Simulation summary

At the LDA level, Pb6CdS7 (I4/mmm) shows a calculated VBM–CBM gap of 0.7 eV.